First-principles data

crystal; system; theory; remark; result
the aqueous cleavage of the Si-Br bond of Si(SiH3)3-Br (a cluster model of silicon after a halogen's etch) by HF; 3 further explicit waters, etchant at 1 mol/L, associative path; ωB97M-V/SMD//B3LYP-D4; "this method missed its lab check; the change with temperature is unreliable"; "largest free energy barrier at 80 °C measured from the reactants or any preceding minimum 39.0 kJ/mol; log10 of the reaction rate per bond in 1/s from the Eyring equation at 80 °C with 1 M etchant 7.1"
Ge–O scission in SiGe oxide by F⁻(aq) (cluster model: Ge(OH)3-OSiH3); 6 extra explicit H2O, [etchant] = 1 M, associative pathway; ωB97M-V/SMD//B3LYP-D4; "this method missed its lab check; the change with temperature is unreliable"; "largest free energy barrier at 80 °C measured from the reactants or any preceding minimum 61.9 kJ/mol; log10 of the reaction rate per bond in 1/s from the Eyring equation at 80 °C with 1 M etchant 3.7"
Ge-H cleavage, GeH2(SiH3)-H cluster for SiGe, HF2⁻ with NH4⁺, aqueous; 1 M pre-complexed etchant, +3 explicit H2O, direct reaction, no adduct formed; ωB97M-V/SMD//B3LYP-D4; "this method missed its lab check; the change with temperature is unreliable; ωB97M-V's barriers for Ge and SiGe are far above those from measured etch rates"; "largest free energy barrier at 80 °C measured from the reactants or any preceding minimum 140.6 kJ/mol; log10 of the reaction rate per bond in 1/s from the Eyring equation at 80 °C with the preassociated etchant complex at 1 M -7.9"
the aqueous cleavage of the Ge-Si bond of GeH2(SiH3)-SiH3 (a cluster model of SiGe) by water; 2 further explicit waters, in pure water, direct path with no adduct; ωB97M-V/SMD//B3LYP-D4; "this method missed its lab check; the change with temperature is unreliable; ωB97M-V's barriers for Ge and SiGe are far above those from measured etch rates"; "largest free energy barrier at 80 °C measured from the reactants or any preceding minimum 218.2 kJ/mol; log10 of the Eyring rate constant per bond (s⁻¹) in pure water at 80 °C -19.4; largest free energy barrier at 160 °C measured from the reactants or any preceding minimum 230.5 kJ/mol; log10 of the Eyring rate constant per bond (s⁻¹) in pure water at 160 °C -14.8"
neutral aqueous hydrolysis of Ti(OH)3–OTi(OH)3 (a cluster mimicking TiO2) at the Ti–O bond; hydrolysis pathway, in pure water, 4 extra water molecules treated explicitly; ωB97M-V/SMD//B3LYP-D4; "this method missed its lab check; the change with temperature is unreliable; the metal has fewer neighbors than in many solids, so may react far more easily than its film; the metal may hold too few waters; ωB97M-V's barriers on metals are below measured ones; forms with a further bridge, which can be much lower, were left out"; "largest free energy barrier at 80 °C measured from the reactants or any preceding minimum 49.7 kJ/mol; log10 of the Eyring rate constant per bond (s⁻¹) in pure water at 80 °C 5.5; largest free energy barrier at 160 °C measured from the reactants or any preceding minimum 68.9 kJ/mol; log10 of the Eyring rate constant per bond (s⁻¹) in pure water at 160 °C 4.6"